{"formula": "rhombohedral In2Al5P3Bi4", "sg": "R3m, No. 160", "xc": "r²SCAN", "formation energy from the elements [eV atom⁻¹]": -0.15}